Calculated properties

According to HSE06, the (111) surface of Se (space group Pm-3m) (12.9 Å film) has a work function Φ of 5.19 eV. As measured, Se (phase not stated) has a work function of 5.9 eV (clean surface in vacuum). At the HSE06 level, a (10$\bar{1}$0)-oriented rhombohedral ordered Ba$_{0.5}$Ca$_{0.5}$F surface (space group R$\bar{3}$m, no. 166) (7.5 Å film) shows a work function Φ of 2.37 eV. According to PBEsol, the (10$\bar{1}$0) facet of hexagonal HfCoAl intermetallic (space group P$\bar{6}$2m, no. 189) (5.9 Å film) has a work function Φ of 3.68 eV. At the HSE06 level, a (100)-oriented B11 TiAu surface (6.6 Å film) shows a work function Φ of 3.71 eV. According to HSE06, the (10$\bar{1}$0) facet of hexagonal Hf$_2$Co$_3$Ge (hafnium cobalt germanide) (space group P6$_3$/mmc, no. 194) (12.9 Å film) has a work function Φ of 4.03 eV. According to HSE06, the (110) facet of tetragonal NiB (nickel boride) (space group I4$_1$/amd, no. 141) (4.1 Å film) has a work function Φ of 5.43 eV. At the LDA level, a (010)-oriented orthorhombic NiGe surface (3.4 Å film) shows a work function Φ of 5.03 eV. At the EV93 level, the (110) facet of cubic CaYAgAl intermetallic (space group F$\bar{4}$3m, no. 216) (10.2 Å film) shows a work function Φ of 2.88 eV.